[HSE06] Cs2Te3 (space group No. 71), (100) surface, 8.8 Å slab: calculated VBM–CBM gap = 1.28 eV
[PBEsol] Mg2SnSiP4 (space group No. 82): stiffness matrix element C13 = 56.89 GPa, stiffness matrix element C33 = 80.27 GPa, stiffness matrix element C44 = 41.89 GPa, polycrystalline Poisson's ratio ν (Hill average) = 0.313, polycrystalline longitudinal sound velocity = 6.028 km/s, polycrystalline transverse sound velocity = 3.146 km/s
[PBEsol] Pr2O2Te (space group I4/mmm), (101) surface, 3.8 Å film: net magnetic moment μ = 0.80 μB/atom
[OFR2] IrRhZnAl (space group No. 216), (110) surface, 4.2 Å slab (remark: doubtful: it includes the strain energy of another functional's geometry): surface energy γ = 2.23 J/m2
[PBEsol+D3(BJ)] Al3PSb2 (space group No. 156): calculated largest eigenvalue gap in the neighborhood of the Fermi level = 0.261 eV, calculated occupied-unoccupied gap = 0.261 eV
[LDA] L12 AuCu3, substitutional Ni impurity at the Cu site (Ni(Cu)), substituted fraction x = 1/24 (remark: doubtful: it includes the strain energy of another functional's geometry): substitutional energy = 0.13 eV
[r²SCAN] MgHg4Te5 (space group No. 160), (010) surface, 6.9 Å slab: average nearest-neighbor distance = 2.782 Å, smallest interatomic separation = 2.739 Å
[r²SCAN] Fe4Ni5, (100) film, about 11 Å thick ({110} on the underlying cubic axes), with Co for the outermost Fe: work function Φ = 4.36 eV